Rh5HgSn6 (space group P4/mmm) by r²SCAN -> density 10.48 g/cm3, formation energy ΔEcp relative to the most competing phases 191 meV/atom, E_coh 4.17 eV/atom, total density of states (TDOS) at EF 0.54 per eV per atom
IrRe2O6 (space group P42/mnm) by r²SCAN -> density 11.23 g/cm3, E_coh 5.69 eV/atom, total density of states (TDOS) at EF 0.147 per eV per atom
V8Ta6Ge3C10As3 (space group Pm) by r²SCAN -> density 9.41 g/cm3, formation energy ΔEcp relative to the most competing phases 64 meV/atom
Zn3V2O8 (space group Cmce) by r2SCAN+U -> density 4.91 g/cm3, formation energy ΔEcp relative to the most competing phases 0 meV/atom [experiment: density = 5000 kg/m³]
GdO (gadolinium(II) oxide) (space group P3m1) by r2SCAN+rVV10 -> density 8.29 g/cm3, formation energy ΔEcp relative to the most competing phases 91 meV/atom, E_coh 6.62 eV/atom, total density of states (TDOS) at EF 0.14 per eV per atom
Al3CoZr2 (space group P63/mmc) by r²SCAN -> density 5.37 g/cm3, formation energy ΔEcp relative to the most competing phases 3 meV/atom, E_coh 5.04 eV/atom, total density of states (TDOS) at EF 0.41 per eV per atom
FeMoO4 (space group P-1) by r2SCAN+U+rVV10 -> density 4.42 g/cm3 [experiment: FeMoO4 (β (MnMoO4 type, monoclinic), C2/m): density = 4.368 g/cm³ (X-ray density)]
TaScC2 (space group Fd-3m) by r²SCAN -> density 8.87 g/cm3, formation energy ΔEcp relative to the most competing phases -37 meV/atom, E_coh 7.63 eV/atom, total density of states (TDOS) at EF 0.13 per eV per atom
Os3YNaSi3 (space group P4/nmm) by r²SCAN -> density 8.99 g/cm3, formation energy ΔEcp relative to the most competing phases 24 meV/atom, E_coh 6.01 eV/atom, total density of states (TDOS) at EF 0.29 per eV per atom
Sb4(AsN2)(N3)11 (space group P1), no spin by r2SCAN+rVV10 -> density 2.95 g/cm3, E_coh 3.95 eV/atom
GePBr (space group Pnnm) by r²SCAN -> density 3.72 g/cm3, E_coh 3.15 eV/atom
WAl2O6 (space group Pbcn) by r²SCAN -> density 6.49 g/cm3, formation energy ΔEcp relative to the most competing phases 22 meV/atom, E_coh 6.42 eV/atom